DFT results

compound, symmetry, method, result
AlAs12Ga15P4, R3m, r²SCANh, calculated band gap with SOC 1.81 eV; crystallographic density Dx 4.95 g/cm³; energy above the lowest-energy combination of other phases 9 meV/atom
BiO(CH4N2)(CH4PO3N2)(CH5PO3N2)2(OH)2, P1, HSE06+D3, calculated band gap with SOC 3.81 eV; crystallographic density Dx 2.46 g/cm³; energy above the lowest-energy combination of other phases 225 meV/atom
Ag40LaS32Sb7, Cm, r²SCANh, calculated band gap with SOC 1.48 eV; crystallographic density Dx 6.14 g/cm³; energy above the lowest-energy combination of other phases 21 meV/atom
Ba7CdSn12O32, Cm, r²SCANh, calculated band gap with SOC 3.22 eV; crystallographic density Dx 6.04 g/cm³; energy above the lowest-energy combination of other phases 65 meV/atom
Ga8Mg15N32P8Zn, P1, r²SCANh, calculated band gap with SOC 3.93 eV; crystallographic density Dx 4.02 g/cm³; energy above the lowest-energy combination of other phases 34 meV/atom
Cl32CuMg4Tl23, Cmmm, HSEsol, calculated band gap with SOC 2.71 eV; crystallographic density Dx 5.10 g/cm³; energy above the lowest-energy combination of other phases 25 meV/atom
LuSc16In15O48, R3, r²SCANh, calculated band gap with SOC 4.84 eV; crystallographic density Dx 5.78 g/cm³; energy above the lowest-energy combination of other phases 37 meV/atom
Ge15HgS48Si16, P1, HSE06, calculated band gap with SOC 2.44 eV
B31N32Sb, Imm2, HSE06+D3, calculated band gap with SOC 1.56 eV; crystallographic density Dx 2.55 g/cm³; energy above the lowest-energy combination of other phases 189 meV/atom
Ba8O72SnTe7W16, Cm, HSE06, calculated band gap with SOC 3.89 eV
Nb16O32RaSr7, Cm, r²SCANh, calculated band gap with SOC 1.75 eV; crystallographic density Dx 6.24 g/cm³; energy above the lowest-energy combination of other phases 14 meV/atom
Mg16O32Ti7Zr, C2, r²SCANh, calculated band gap with SOC 4.96 eV; crystallographic density Dx 3.66 g/cm³; energy above the lowest-energy combination of other phases 15 meV/atom
Ag7CuGa8S32Zn16, I-42m, r²SCANh, calculated band gap with SOC 2.54 eV; crystallographic density Dx 4.40 g/cm³; energy above the lowest-energy combination of other phases 10 meV/atom
Al15GaSe8Si8, C2, r²SCANh, calculated band gap with SOC 1.92 eV; crystallographic density Dx 2.96 g/cm³; energy above the lowest-energy combination of other phases 71 meV/atom
HfMg16P32Sn15, I-4, r²SCANh, calculated band gap with SOC 2.23 eV; crystallographic density Dx 3.48 g/cm³; energy above the lowest-energy combination of other phases 21 meV/atom
Ca7CdGe16O40, P1, HSE06, calculated band gap with SOC 4.46 eV; crystallographic density Dx 4.99 g/cm³; energy above the lowest-energy combination of other phases 7 meV/atom
Al7O72SbV24, P-1, HSE06, calculated band gap with SOC 2.03 eV
GaLu31O64, Cm, HSE06, calculated band gap with SOC 5.39 eV
Cd12SSe15Zn4, R3m, HSE06, calculated band gap with SOC 1.60 eV
BaCd8Mg15Se16Te8, P1, HSEsol, calculated band gap with SOC 2.46 eV; crystallographic density Dx 4.40 g/cm³; energy above the lowest-energy combination of other phases 79 meV/atom
Zr7TiMo16O64, C2/m, HSE06, calculated band gap with SOC 4.25 eV
Ge8O47STe8Zn8, P1, PBE0, calculated band gap with SOC 3.48 eV; crystallographic density Dx 6.08 g/cm³; energy above the lowest-energy combination of other phases 105 meV/atom
FeSn16(BF4)7F28, Cm, HSE06, calculated band gap with SOC 2.98 eV
BrF3Nb8O28Ta4, Cmmm, HSE06, calculated band gap with SOC 3.18 eV; crystallographic density Dx 6.32 g/cm³; energy above the lowest-energy combination of other phases 88 meV/atom
Ag16Al8B8S31Se, P1, B3LYP, calculated band gap with SOC 3.32 eV; crystallographic density Dx 4.09 g/cm³; energy above the lowest-energy combination of other phases 89 meV/atom
F48N8O16Sb7Ta, Immm, HSE06, calculated band gap with SOC 5.75 eV
InO64Sc31Sr16, Cm, HSE06, calculated band gap with SOC 4.51 eV
Bi15LaO24, P1, r²SCANh, calculated band gap with SOC 3.35 eV; crystallographic density Dx 8.44 g/cm³; energy above the lowest-energy combination of other phases 30 meV/atom
Cd7HgSe4Te12Zn8, P1, HSEsol, calculated band gap with SOC 1.31 eV; crystallographic density Dx 5.96 g/cm³; energy above the lowest-energy combination of other phases 27 meV/atom
Bi2KNaO12Ti4, Amm2, HSE06, calculated band gap with SOC 3.71 eV
Ba8CaO16Sn7, P1, r²SCANh, calculated band gap with SOC 2.29 eV; crystallographic density Dx 5.88 g/cm³; energy above the lowest-energy combination of other phases 122 meV/atom
In7S48Sb24Tl, Cm, HSE06+D3, calculated band gap with SOC 1.86 eV; crystallographic density Dx 4.66 g/cm³; energy above the lowest-energy combination of other phases 121 meV/atom